r2SCAN meta-GGA gives Ni2Mn2GeAs (P-4m2) an E_form of -0.34 eV atom⁻¹.
r2SCAN+rVV10 gives sodium bismuth titanate (R3) an E_form of -2.70 eV atom⁻¹.